Simulation summary

At the PET-MAD-S 1.6 (machine-learned potential) level, the (10-10) surface of wurtzite SiGe (P63mc) (16.9 Å film, hydrogen-capped) shows a surface energy referenced to the bulk and molecular H2 of 0.270 J/m2.
At the WC level, the B2 ScCd(110) surface (Pm-3m, cubic) (slab thickness = 9.9 Å) shows a N(E) within ~0.2 eV of EF of 1.426 states/eV per atom.
At the GGA-PBE level, the neutral point defect v_Si in tetragonal WSi2 (27-atom supercell) shows a N(E) within ~0.4 eV of EF of 0.336 states/eV per atom.
At the revPBE level, MnCoSi (Pnma, orthorhombic) shows a N(E) within ~0.4 eV of EF of 0.779 states/eV per atom, a spin polarization near the Fermi level of -9.47 % and a highest spin moment of any atom of 2.471 μB. In the lab, it shows an ordered moment of 3 μB (TiNiSi type, for Mn, approximate).
According to GGA-PBEsol, the neutral point defect v_N (next to 3 W and 2 Zr) in ZrWN2 (P-6m2, hexagonal) (32-atom cell, chemical potentials of the pure elements) has a defect formation enthalpy ΔHf of 1.71 eV.
According to HSE, a sheet of rhombohedral Sb2Te3 (R-3m) (1 layer) has a VBM depth below vacuum of 5.25 eV.
At the rVV10 level, Sb substituting for W (site 1 of 3) in W3MoSe7Te (Cm) (1 in 6) shows a substitutional energy of 3.62 eV.
At the vdW-DF-cx level, the point defect P_Se (site 4 of 4) in Zr2SSe2Te (P3m1, trigonal) (site fraction 1/12) (remark: doubtful) shows a N(E) within ~0.4 eV of EF of 0.465 states/eV per atom.